AuSbTe2 (space group #166) by DFT (PBE) (remark: doubtful) => mean Fermi speed 9.093 10⁵ m/s
MgCdZn2O4 (space group #5), C2 ordering by MACE-MPA-0 (machine-learned potential) => volume 14.0 A^3/atom
Hf3CN2 (space group P-3m1) by DFT (PBEsol) => electronic density of states near the Fermi level (within about 0.2 eV) 0.271 states/eV per atom
Cd3ZnTe4 (space group Cm), +3% biaxial strain in the (001) plane by GLLB-SC => harmonic mean of the directional hole effective masses 0.262 m0
In2Ga2AlSb5 (space group C2) by r2SCAN meta-GGA => a-axis length 6.310 Å, unit cell dimension b 31.59 Å, unit-cell parameter c 4.460 Å, crystallographic density Dx 5.305 g/cc, ⟨dNN⟩ 2.708 Å
ThRu3Si2 (space group #191), (11-20)-plane biaxial strain: +3%, cell clamped out of plane by DFT (PBEsol) => calculated VBM–CBM gap 0.00 eV
GeSSe, two-dimensional (2D) nanosheet by DFT (PBE) (remark: doubtful) => CBM depth below vacuum 5.92 eV
Co2NiSi6 (space group #71) by MACE-MPA-0 (machine-learned potential) => volume 13.1 A^3/atom
La2Cl3Br3 (space group #6) by PET-MAD-S 1.6 (machine-learned potential) => formation enthalpy -2.63 eV atom⁻¹
Cu2AuSn (space group Fm-3m), on the lattice of Cu2NiSn by WC => electronic density of states near the Fermi level (within about 0.2 eV) 0.209 states/eV per atom, mean Fermi speed 12.42 10⁵ m/s
AgInPt3O8 (space group #160) by PW91 => conduction-band effective mass 0.52 m0
Pb2Sc2Se5 (space group P3m1), P3m1 order with 29% unlike pairs by PET-OMAD-S (machine-learned potential) (remark: doubtful: it includes the strain energy of another functional's geometry) => formation enthalpy -1.05 eV atom⁻¹